According to r2SCAN meta-GGA, Al$_3$IrNi$_2$Y$_3$ (P-62m, hexagonal) has a first-step magnesium uptake by weight of starting material of 1.7 %.

According to r2SCAN meta-GGA, LuB3 (Pmc21) has a first-step magnesium uptake by weight of starting material of 23.4 %.